Simulation summary

At the DFT (r2SCAN) level, an ordered substitutional alloy with Ga occupying 1/2 of the Al sites in aluminum nitride (AlN) (P6$_{3}$mc, hexagonal) (wurtzite phase, neutral P3m1 AlGaN$_{2}$ cell with complete (0001) layers of Ga, sheared on the (10$\bar{1}$0) plane in the [$\bar{1}$2$\bar{1}$0] direction, remaining stresses relaxed to zero) shows a bond distance r_Al–N (bond with the largest elongation, shear strain 0%) of 1.904 Å, a bond distance r_Al–N (bond with the largest elongation, shear strain 1.4%) of 1.907 Å, a bond distance r_Al–N (bond with the largest elongation, shear strain 3.5%) of 1.912 Å, a bond distance r_Al–N (bond with the largest elongation, shear strain 7%) of 1.920 Å, a bond distance r_Al–N (bond with the largest elongation, shear strain 10.5%) of 1.929 Å and a bond distance r_Al–N (bond with the largest elongation, shear strain 14%) of 1.937 Å.